First-principles data

monoclinic Pb4CdSe2Te3 in Cm
functional: PBEsol
formation energy: -0.40 eV/atom

monoclinic InSbS4 in P2/m, ultrathin sheet, 3L
functional: r²SCAN+rVV10
theoretical band gap: 0.57 eV

tetragonal Na2ZnSiSe4(100) surface in I-4, 16.6-Å-thick slab
functional: vdW-DF3-opt1
remark: doubtful: it includes the strain energy of another functional's geometry
surface energy: 0.37 J/m2

cubic Fe15Ni in Pm-3m, V_Fe[0] (site 1 of 4), supercell size: 32 atoms
functional: r2SCAN
remark: doubtful
net spin moment of the cell: 79.72 μB

Ga2SeTe2 in Cm
functional: r2SCAN
lattice constant a: 7.265 Å
lattice constant b: 12.22 Å
lattice constant c: 4.145 Å
density: 5.207 g/cm³
mean distance to the nearest neighbour: 2.474 Å
mean distance from Se to its 2 nearest neighbours: 2.357 Å

tetragonal Pb8Te in I4/mmm
functional: PBEsol
bulk modulus: 48 GPa

monoclinic Cu3Si in C2/m
functional: r²SCAN+D3(BJ)
density of states within about 0.4 eV of the Fermi level: 0.278 states/eV per atom

cubic IrPdSi in F-43m, Ir_Si[0], supercell size: 48 atoms
functional: HSE12
density of states within about 0.4 eV of the Fermi level: 0.303 states/eV per atom

rhombohedral Rb2K2BeAs2(11-20) surface in R-3m, 14.2-Å-thick slab
functional: mBEEF
electron affinity: 2.18 eV

Zn4Si3GeO12 in P-1
functional: MACE-MPA-0 (machine-learned potential)
volume: 8.9 Å³/atom

tetragonal Zr3GeO8 in I-42m, Re_Zr (4-fold site), Re doping level: 8.33%
functional: PBEsol
net spin moment of the cell: 1 μB

monoclinic ZnGePAs(010) surface in Cc, 3.9-Å-thick slab
functional: PBEsol
electron affinity: 4.38 eV